r²SCAN gives In5Ge3 in I4/mmm, No. 139 an average volume per atom of 25.4 Å^3/atom. GGA-PBEsol predicts that Mn2Ti4Sc in I4/mmm, No. 139 (remark: the magnetic order is undecided) has a maximum local magnetic moment of 0.58 μB, a magnetisation μ0M of 0.00 T, an abs((N_↑ − N_↓)/(N_↑ + N_↓)) at EF of 0.00 % and an energy of the lowest non-ferromagnetic order relative to the ferromagnetic state of -1 meV per magnetic atom. r²SCAN predicts that SrCu3 in P-3 has a D_calc of 5.23 g/cc, an energy of cohesion of 3.32 eV/atom and a density of states at the Fermi level of 0.545 per eV per atom. r2SCAN+U gives SrMn(CO3)2 in P312 an average volume per atom of 12.3 Å^3/atom. PET-OMATPES, in a cluster expansion on structures that the potential relaxed and DFT didn't gives NiCo4 in I4/m, No. 87 (pair: Co Ni) a proportion of antisites at 1000 K predicted by a cluster expansion of machine learning interatomic potential energies of 80 % and an ordering energy ΔE_ord (CE trained on ML potential energies) of 2 meV per atom. QSGW with the vertex predicts that α-CF4 in C2/c, No. 15 has a fundamental gap from vertex-corrected quasiparticle self-consistent GW of 16.79 eV and a lowest direct QP bandgap (QSGW incl. vertex correction) of 16.85 eV. r²SCAN predicts that Ti2BaSe5 in Cm, No. 8 has an average volume per atom of 25.2 Å^3/atom. r²SCAN predicts that Al2Mn3VC2 in P6_3/mmc, No. 194 has an average volume per atom of 11.5 Å^3/atom.